First-principles data

Compound; Space group; Case; Theory; Remark; Result
zincblende GaAs; -; hydrogen at an interstitial site paired with an oxygen dopant on an arsenic site, net spin 1 μB at charge +1 and 0 μB at charge 0, in a metastable form at charge 0; r2SCAN; "one charge is never the lowest (negative U); it has rearranged away from the named sites; one vibration describes it poorly; from an extrapolated curve; such barriers missed their lab check, and real ones can be far lower"; "Marcus electron-capture barrier, q = +1 0.00 eV; classical activation energy for hole capture at charge 0, from the CC diagram 0.14 eV; Marcus hole-capture barrier, q = 0 0.05 eV"
β-Ga2O3; C2/m; oxygen vacancy paired with a calcium dopant on a gallium site, on the Ga site with 4 O neighbours at a mean 1.84 Å and the O site with 3 Ga neighbours at a mean 1.91 Å, net spin 2 μB at charge +3 and 1 μB at charge +2; HISS; such barriers missed their lab check, and real ones can be far lower; Marcus electron-capture barrier, q = +3 1.46 eV
zincblende Si0.5Ge0.5; -; germanium vacancy paired with a gallium dopant on a silicon site, an ordered alloy, net spin 1 μB at charge 0 and 2 μB at charge -1; HISS; "the same atoms are lower as another defect; the spin is unsure; the carrier changes its orbital on the way; such barriers missed their lab check, and real ones can be far lower"; "Marcus electron-capture barrier, q = 0 0.52 eV; Marcus hole-capture barrier, q = -1 0.20 eV"
4H-SiC; -; silicon antisite on the carbon site paired with an aluminum dopant on a silicon site, on the quasi-cubic site of C and the quasi-cubic site of Si, net spin 0 μB at charge +1 and 1 μB at charge 0; r2SCAN; such barriers missed their lab check, and real ones can be far lower; "Marcus electron-capture barrier, q = +1 2.09 eV; classical activation energy for hole capture at charge 0, from the CC diagram 0.00 eV; Marcus hole-capture barrier, q = 0 0.00 eV"